Calculated properties

According to r2SCAN, the neutral Ba vacancy in BaTiV2O8 (C2/m, no. 12) (48-atom cell) has an average outward displacement of the defect's nearest neighbors of 0.081 Å and a largest displacement magnitude among host-lattice atoms of 0.363 Å.
According to r²SCAN+D3(BJ), the neutral S vacancy (site 3 of 3) in Mo3ReS6Te2 (Pmm2, no. 25) (24-atom cell) has an average outward displacement of the defect's nearest neighbors of -0.007 Å and a largest displacement magnitude among host-lattice atoms of 0.083 Å.
At the r2SCAN level, the neutral Au vacancy (next to 3 Al, 3 Au and 3 Ga) in Au3GaAl2 (P2_1/m, no. 11) (24-atom cell) shows an average outward displacement of the defect's nearest neighbors of -0.085 Å and a largest displacement magnitude among host-lattice atoms of 0.232 Å.
At the HSE06 level, the neutral H vacancy (4-fold site) in BaCa2Ti2H14 (I4/mmm, no. 139) (38-atom cell) shows an average outward displacement of the defect's nearest neighbors of -0.129 Å and a largest displacement magnitude among host-lattice atoms of 0.337 Å.